{"formula": "bare Si0.5Ge0.5(100), with buckled dimers (p(2×2))", "case": "surface Si atom (bonded to Si and 2 Ge, and to N of the adsorbate; 0.5 Å below the adsorbate-free surface's top heavy atom) beside reacted Sn(NMe2)4 (split into C6H18N3Sn (on Ge and Si) and C2H6N (on Si)), coverage 0.82 per nm²", "xc": "HSE06 ΔSCF on r2SCAN+rVV10 geometries", "remark": "its lab check passed, but had no case like this; one random arrangement of the alloy; other products may be lower", "EB(Si 2p3/2) (adsorbate-free surface E_vac = 0, calibrated to one experimental line) [eV]": 104.72, "Si 2p3/2 binding energy shift relative to the substrate peak [eV]": 0.50}